{"formula": "junction between GaSb₀.₃₇₅As₀.₆₂₅ and Ga₀.₂₅Al₀.₇₅As on a (001) GaAs substrate", "xc": "HSE06+SOC", "electron barrier from the first layer into the second [eV]": 0.110, "hole barrier from the first layer into the second [eV]": 0.992, "theoretical first layer's gap [eV]": 0.859, "theoretical second layer's gap [eV]": 1.961}
{"formula": "Hg0.125Zn0.875S0.5625Te0.4375/Hg0.5Mg0.5S0.625Te0.375 on InP(001)", "xc": "HSE06+SOC", "electron barrier from the first layer into the second [eV]": -0.618, "hole barrier from the first layer into the second [eV]": 0.023, "theoretical first layer's gap [eV]": 1.730, "theoretical second layer's gap [eV]": 1.134}